First-principles data

formula & system & method & remark & result \\
\hline
substitutional nitrogen impurity (N_O) in low-density (5.53 g cm⁻³) amorphous InGaZnO4 & O site with bonds of 1.82 Å to Zn, 1.90 Å to Ga, and 2.21 and 2.49 Å to In before substitution & HSE06 (relaxed in HSE06) & a learned potential made the glass; not checked against measurements, and a related check on crystals missed; one site in one model & E_c − ε(+1/0) 1.80 eV; E_c − ε(0/−1) 1.24 eV; ε(+1/−1) − E_v 0.97 eV; ε(+1/0) − E_v 0.69 eV; ε(0/−1) − E_v 1.25 eV \\
a-In-Ga-O (In:Ga = 3:1) containing an O_i defect & at a site where it rests at charge 0 as a peroxide ion, with O bonded to Ga at 2.03 Å, Ga at 2.03 Å, In at 2.22 Å, and O bonded to In at 2.25 Å, In at 2.29 Å & HSE06 (relaxed in HSE06) & a learned potential made the glass; not checked against measurements, and a related check on crystals missed; one site in one model & E_c − ε(0/−1) 0.25 eV; E_c − ε(−1/−2) 1.40 eV; ε(0/−2) − E_v 1.58 eV; ε(0/−1) − E_v 2.15 eV; ε(−1/−2) − E_v 1.00 eV \\
N on O's site in amorphous In-Ga-Zn oxide (In:Ga:Zn = 2:1:2) & at an O site originally bonded to Zn at 1.96 Å, In at 2.10 Å, In at 2.18 Å, In at 2.33 Å & HISS & a learned potential made the glass; not checked against measurements, and a related check on crystals missed; a single hole may be bound too weakly; one site in one model; may include the glass's own relaxation; includes a lasting rearrangement of the glass & E_c − ε(+1/0) 0.68 eV; ε(+1/0) − E_v 2.62 eV \\
interstitial O2 in a-InGaZnO with In:Ga:Zn = 2:1:3 & averaged over void-adjacent sites & hybrid DFT (HSE06) & a learned potential made the glass; not checked against measurements, and a related check on crystals missed & E_c − ε(0/−2) 0.69 eV; E_c − ε(0/−1) 0.76 eV; E_c − ε(−1/−2) 0.62 eV \\